DFT-PBEsol predicts that tetragonal AgAl₂ (I4/mmm, #139) (wavelength: 633, thickness: 10) has a b* (yellowness/blueness) of -2, a C* of 3, a flat-surface solar absorptance of 15 %, a visible light transmission (VLT) at 10 nm film thickness of 14 %, an energy width of the hyperbolic regime of 0.00 eV and a polarised reflectance contrast ΔR at 633 nm of 24 points. DFT-PBEsol gives Y-123 (Ba₂YCu₃O₇) (wavelength: 633, thickness: 10) a b* (yellowness/blueness) of 4, a C* of 4, a flat-surface solar absorptance of 63 %, a visible light transmission (VLT) at 10 nm film thickness of 65 %, an energy width of the hyperbolic regime of 0.43 eV and a polarised reflectance contrast ΔR at 633 nm of 22 points.